| Formula | Symmetry | System | Functional | Remark | Electron work function [eV] |
|---|---|---|---|---|---|
| WMoGe$_4$ | - | film with its surfaces parallel to the (110) planes, thickness ~9 Å, V replacing the outermost Mo atoms | HSE12 | doubtful | 4.5 |
| YIrSi | Pnma | (010) surface, 4.2 Å film | LDA | - | 2.6 |
| BaNiGe | Cmce | (001) surface, 15.4 Å film | HSE06 | doubtful: this k-mesh is coarse for a metal | 3.7 |
| Ti$_5$CuAl$_4$ (1 0 1) surface | P4/mmm | d$_{slab}$ = 11.1 Å | r2SCAN | - | 3.7 |
| RuPt$_3$ | - | film with its surfaces parallel to the (110) planes, ~10 Å thick ({100} of the parent cubic lattice), outermost Pt replaced by Ni | PBEsol | - | 4.9 |
| PtAu$_3$ (1 0 0) surface | I4/mmm | d$_{slab}$ = 4.1 Å | r2SCAN | - | 5.5 |
| BaRhGe$_3$ (1 0 0) surface | I4mm | d$_{slab}$ = 4.5 Å | PBEsol | - | 3.6 |
| Sr$_2$MgZn | - | film with its surfaces parallel to the (110) planes, thickness ~8 Å, Ga replacing the outermost Mg atoms | r2SCAN | - | 2.9 |
| Rh$_2$Co$_3$Ni (11$\bar{2}$0) surface | P3m1 | d$_{slab}$ = 7.7 Å | r2SCAN | - | 4.5 |
| Ag$_2$Zn$_3$Ga$_2$ (1 0 0) surface | C2/m | d$_{slab}$ = 13.0 Å | r2SCAN | - | 4.3 |
| CaNi$_2$P$_4$ (1 0 0) surface | Fddd | d$_{slab}$ = 5.1 Å | PBEsol | - | 4.4 |
| Ti$_3$Te$_2$ | I4/mmm | freestanding sheet, number of layers: 2 | rVV10 | - | 4.3 |
| Ni$_2$GaP (0 1 0) surface | P2$_1$/c | d$_{slab}$ = 8.4 Å | LDA | - | 4.9 |
| Ni$_2$SeTe$_2$ (0 1 0) surface | P$\bar{1}$ | d$_{slab}$ = 10.6 Å | HSE06 | - | 5.1 |
| Rh$_3$Cu$_4$ (1 1 0) surface | I4/mmm | d$_{slab}$ = 9.4 Å | r²SCAN+SOC | - | 4.9 |
| ZrVSe$_4$ (0 0 1) surface | P2$_1$ | d$_{slab}$ = 13.1 Å | optB88-vdW | - | 4.5 |
| ScAu5 | - | (010) film, about 8 Å thick, with Pt for the outermost Au | HSE06 | doubtful | 4.9 |
| NbNiCuAl (1 1 0) surface | F$\bar{4}$3m | d$_{slab}$ = 4.2 Å | r²SCAN+rVV10 | - | 4.6 |
| Zr2Rh2Au | P4/mbm | (100) surface, 7.3 Å film | r²SCAN+SOC | doubtful: the cells may differ in a second way, such as a distortion that only some of them made, so their differences needn't come from the stated change | 3.8 |
| V$_3$W$_3$N$_4$ (1 1 0) surface | P4mm | d$_{slab}$ = 8.2 Å | HSE06 | - | 3.5 |
| RuPtNi$_2$Al$_2$ (1 1 0) surface | P4mm | d$_{slab}$ = 7.9 Å | LDA | - | 4.9 |
| CoPdZn$_2$ (1 1 0) surface | P4/mmm | d$_{slab}$ = 8.2 Å | PBEsol | - | 4.6 |
| NbCo$_2$Ni (0001) surface | R$\bar{3}$m | d$_{slab}$ = 12.3 Å | PBEsol | - | 5.0 |
| Mn$_2$Pt$_5$Zn | - | film with its surfaces parallel to the (100) planes, ~8 Å thick ({110} of the parent cubic lattice), outermost Mn replaced by Fe | HSE06 | - | 4.6 |